CaClI in C2/m
functional: r²SCAN+D3(BJ)
calculated smallest direct gap: 4.592 eV

monoclinic ordered Mg$_{0.25}$Zn$_{0.75}$Se$_{0.5}$Te$_{0.5}$ in #8
functional: PET-OMAD-S (machine-learned potential)
bulk modulus: 50 GPa

tetragonal Zr$_2$N in #136
functional: DFT (LDA)
density of states within about 0.2 eV of the Fermi level: 0.535 states/eV per atom

CeZn2GaAl in Imm2
functional: DFT-PBEsol
lowest optical phonon at the zone centre (negative if imaginary): 78.91 cm⁻¹